Simulation summary

With SOGGA, we obtain for CoPt4Ge3 in I4/mmm a magnetic moment of 0.00 μB per atom.

Calculations on Fe3MnNiPt in Pm with BLYP yield a magnetic moment of 1.55 μB per atom.

Calculations on S3V in P-1 (under +3% shear between [100] and [010]) with r2SCAN+D3(BJ) yield a magnetic moment of 0.00 μB per atom.

With r²SCAN, we obtain for CoCuMn2Se4 in P-42m (remark: doubtful: it relaxed to a cell whose proportions differ from the given one's by over 8%) a magnetic moment of 1.50 μB per atom.